Simulation summary

Compound; Space group; Case; Method; Remark; Result
K5PS; P63/mmc; (10-10) surface; r²SCAN+rVV10; -; E_vac − E_VBM 1.85 eV
Ge8Se7S; P-1; -; r²SCAN+D4; -; calculated bandgap energy 1.11 eV
Ba3Sr(O2)4; P2/c; -; r²SCAN+rVV10; -; total magnetic moment per atom 0.00 μB/atom
VAs; P6_3/mmc; -; r²SCAN+rVV10; -; volume per atom 16.2 A^3/atom
Ba2SrLaRu2Ta2O12; P4_2/nnm; -; DFT-r2SCAN; -; ΔHf -2.80 eV atom⁻¹
La3C12As2; P-3m1; -; r²SCAN+D4; -; bulk modulus K 117 GPa
KGaGeSe4; I-4; -; r²SCAN+rVV10; -; "shear modulus of elasticity 12.9 GPa; Young's modulus 32.3 GPa"
CuAsTe; Pnma; -; DFT-r2SCAN; -; bulk modulus K 60 GPa
Cu3Ga4Se8(102); P-4; -; DFT-r2SCAN; on the CuGa2Se4 side of (102), O next to Ga, H to Se; "r2SCAN H2O* dissociation barrier 0.91 eV; transition-state (TS) energy for H2O splitting at the r2SCAN level -0.1 eV; r2SCAN energy of H2O fragments coadsorbed on neighboring sites -0.22 eV"
Cs2P2S6; Immm; -; DFT-r2SCAN; -; ΔHf -0.85 eV atom⁻¹
PdSe; R-3m; -; DFT-r2SCAN; -; bulk modulus K 56 GPa
La2Y3Si3C(0001); P6_3/mcm; -; DFT-r2SCAN; perhaps lowered by a distortion; surface energy 0.77 J m-2
Ta4Rh7Pt9; P4/mmm; -; DFT-r2SCAN; -; volume per atom 15.0 A^3/atom
K2BiPaO6; P4/mmm; -; DFT-r2SCAN; -; ΔHf -2.34 eV atom⁻¹
Tl4MnRu3O14; R-3m; -; DFT-r2SCAN; -; "theoretical density 8.90 g/cm³; energy relative to competing phases -7 meV/atom; E_coh 4.34 eV atom⁻¹"
SrMg2Se3; P-3m1; -; r²SCAN+rVV10; -; calculated minimum direct band gap 2.91 eV